{"compound": "PtGdP", "space_group": "P6̄m2", "method": "r2SCAN", "unscreened free-electron (Drude) plasma energy [eV]": 3.70, "unscreened plasma energy (minimum over polarisation directions) [eV]": 3.39, "energy of the lowest plasmon mode [eV]": 16.04, "total solar absorptance of an opaque surface [%]": 55, "light transmittance τv of a 10 nm layer [%]": 34, "width of the hyperbolic frequency range [eV]": 0.00}
{"compound": "PtAu2", "space_group": "I4/mmm", "method": "r2SCAN", "unscreened free-electron (Drude) plasma energy [eV]": 7.20, "unscreened plasma energy (minimum over polarisation directions) [eV]": 6.75, "plasmonic figure of merit −ε′/ε″ at 633 nm": 0.57, "total solar absorptance of an opaque surface [%]": 32, "light transmittance τv of a 10 nm layer [%]": 27, "width of the hyperbolic frequency range [eV]": 0.00}
{"compound": "Nb3C2S", "space_group": "P63/mmc", "method": "r2SCAN", "unscreened free-electron (Drude) plasma energy [eV]": 4.64, "energy of the lowest plasmon mode [eV]": 23.20, "plasmonic figure of merit −ε′/ε″ at 633 nm": 0.61, "total solar absorptance of an opaque surface [%]": 32, "light transmittance τv of a 10 nm layer [%]": 20, "width of the hyperbolic frequency range [eV]": 0.00}
{"compound": "ZnPt₃Y₂Si₄", "space_group": "P4̄m2", "method": "r2SCAN", "unscreened free-electron (Drude) plasma energy [eV]": 4.97, "unscreened plasma energy (minimum over polarisation directions) [eV]": 3.13, "energy of the lowest plasmon mode [eV]": 17.56, "total solar absorptance of an opaque surface [%]": 44, "light transmittance τv of a 10 nm layer [%]": 37, "width of the hyperbolic frequency range [eV]": 0.00}
{"compound": "Co9S8", "space_group": "Fm-3m", "method": "r2SCAN", "unscreened free-electron (Drude) plasma energy [eV]": 2.08, "energy of the lowest plasmon mode [eV]": 4.56, "above-plasmon transparency window width [eV]": 0.00, "total solar absorptance of an opaque surface [%]": 42, "light transmittance τv of a 10 nm layer [%]": 15, "mean interband ε″ (800–2500 nm)": 36}
{"compound": "Ni₂ScSi₂", "space_group": "P4/nmm", "method": "r2SCAN", "unscreened free-electron (Drude) plasma energy [eV]": 5.03, "unscreened plasma energy (minimum over polarisation directions) [eV]": 4.47, "energy of the lowest plasmon mode [eV]": 18.35, "total solar absorptance of an opaque surface [%]": 43, "light transmittance τv of a 10 nm layer [%]": 34, "width of the hyperbolic frequency range [eV]": 0.00}
{"compound": "La5YS6", "space_group": "C2/m", "method": "r2SCAN", "unscreened free-electron (Drude) plasma energy [eV]": 5.27, "unscreened plasma energy (minimum over polarisation directions) [eV]": 5.22, "energy of the lowest plasmon mode [eV]": 11.98, "plasmonic figure of merit −ε′/ε″ at 633 nm": 1.6, "total solar absorptance of an opaque surface [%]": 35, "light transmittance τv of a 10 nm layer [%]": 75}
{"compound": "Mo₃Ba₂As₃", "space_group": "P6̄m2", "method": "r2SCAN", "unscreened free-electron (Drude) plasma energy [eV]": 1.74, "unscreened plasma energy (minimum over polarisation directions) [eV]": 0.92, "energy of the lowest plasmon mode [eV]": 12.16, "interband absorption edge [eV]": 0.49, "total solar absorptance of an opaque surface [%]": 58, "light transmittance τv of a 10 nm layer [%]": 27}